DFT results

According to r2SCAN+U+rVV10, KCaVBr6 (C2/c) has a conduction-band effective mass of 11.00 m₀.

At the r2SCAN level, Sc2Mg2InGa (P-6m2) shows a heat of formation of -0.39 eV per atom.

According to r2SCAN, monoclinic Pd$_2$CuAu$_2$ (C2/m) has a density of states at the Fermi level of 0.32 per eV per atom.

According to r2SCAN, La6InAl (P4/mmm) has an In 5p PDOS per atom integrated over occupied states of 2.1, an occupied In 5p band centre relative to E$_F$ of -1.21 eV, an Al 3p PDOS per atom integrated over occupied states of 2.1 and an occupied Al 3p band centre relative to E$_F$ of -1.18 eV.

At the r2SCAN+rVV10 level, orthorhombic C$_6$H$_3$Br$_3$O$_2$ (P2$_1$2$_1$2$_1$) shows a nearest-neighbour bond length d(H–O) of 0.97 Å, a nearest-neighbour bond length d(C–H) of 1.08 Å, a nearest-neighbour bond length d(C–O) of 1.34 Å, a C–C nearest-neighbor distance of 1.38 Å and a nearest-neighbour bond length d(C–Br) of 1.89 Å.

At the r2SCAN+U level, Sr2NiReO6 (I4/m) shows a 4d-projected local density of states at the Fermi level per eV per strontium atom of 0.084, a 3d-projected local density of states at the Fermi level per eV per nickel atom of 0.032, a 5d-projected local density of states at the Fermi level per eV per rhenium atom of 2.14 and a 2p-projected local density of states at the Fermi level per eV per oxygen atom of 0.24.

According to r2SCAN+U, In2VO5 (Pna21) has an electron effective mass along c of 1.6 m₀, an electron mass parallel to the b-axis of 11 m₀ and an electron effective mass along the a axis of 14 m₀.

According to r2SCAN, monoclinic HfZrTiNi$_2$Pd$_2$As$_4$ (Pm) has a nearest-neighbour bond length d(Ni–As) of 2.36 Å, a nearest-neighbour bond length d(Ti–As) of 2.49 Å, a nearest-neighbour bond length d(Pd–As) of 2.50 Å, a nearest-neighbour bond length d(Hf–Ni) of 2.70 Å and a nearest-neighbour bond length d(Zr–As) of 2.70 Å.

At the r2SCAN+rVV10 level, AgI2Cl4 (Imm2) shows a volume of 29.9 A^3/atom.

According to r2SCAN+U, triclinic K$_3$AgCu$_2$F$_9$ (P-1) has a volume of 14.1 A^3/atom.

At the r2SCAN level, Gd3ScO (Pm-3m) shows a maximum spin moment within an atomic sphere of 7.12 Bohr magnetons.

According to r2SCAN, orthorhombic ScRuGe (Pnma) has a nearest-neighbour bond length d(Ru–Ge) of 2.47 Å and a nearest-neighbour bond length d(Sc–Ru) of 2.81 Å.

At the r2SCAN level, Ag3TeS3 (P21/m) shows a product of resistivity and electron mean free path along the least favourable axis of 402 ×10⁻¹⁶ Ω m².

According to r2SCAN, rhombohedral Sc$_4$Pt$_2$CuAu (R-3m) has a volume of 17.9 A^3/atom.

At the r2SCAN level, SmDy2ErN4 (P2/m, no. 10) shows a m*$_h$,b of 0.45 m₀, an effective hole mass m$_h$ parallel to [101] of 0.47 m₀ and an effective hole mass m$_h$ parallel to [10−1] of 0.53 m₀.

At the r2SCAN level, tetragonal Ag$_5$CuF$_8$ (I-4) shows a calculated E$_g$^dir of 0.75 eV.

At the r2SCAN level, hexagonal ordered Zr$_{0.5}$Ti$_{0.5}$As$_{0.5}$P$_{0.5}$ (P-6m2) shows a product of resistivity and electron mean free path along the least favourable axis of 45.3 ×10⁻¹⁶ Ω m².

At the r2SCAN level, tetragonal ScNi$_4$Ga$_8$ (I4/mmm) shows a nearest-neighbour bond length d(Ni–Ga) of 2.47 Å and a nearest-neighbour bond length d(Sc–Ga) of 2.83 Å.

At the r2SCAN level, cubic TiMnIr$_2$ (Fm-3m) shows a titanium site moment of 0.13 Bohr magnetons, a manganese site moment of 3.94 Bohr magnetons and an iridium site moment of 0.39 Bohr magnetons.

At the r2SCAN+rVV10 level, rhombohedral Y$_2$BiAs (R-3m) shows an elastic shear modulus of 45.0 GPa, a Young's modulus of 111 GPa, a Poisson's coefficient ν of 0.24, a density of 6.95 g/cm3, a bulk modulus of elasticity of 71.1 GPa and a universal anisotropy index A^U of 0.84.

At the r2SCAN+rVV10 level, monoclinic Li$_2$CaNpTe$_4$ (P2/m) shows an E(VB) − E(VB−1) in the spin channel of the valence-band maximum of 0.01 eV.

According to r2SCAN, cubic Ca$_5$Ni$_6$Ge$_6$ (Im-3m) has a volume of 17.8 A^3/atom.

According to r2SCAN, orthorhombic Y$_2$Cu$_2$O$_5$ (Pna2$_1$) has a maximum spin moment within an atomic sphere of 0.64 Bohr magnetons, an average spin splitting in the highest 1 eV of occupied states of 0.003 eV, a mean spin-splitting energy over the first 1 eV of the unoccupied bands of 0.00 eV and an altermagnetic stabilisation energy, min E$_{other}$ − min E$_{AM}$ of 0.4 meV per magnetic atom.

According to r2SCAN, tetragonal Cs$_2$CrH$_5$ (P4/mmm) has a heat of formation of -0.23 eV per atom.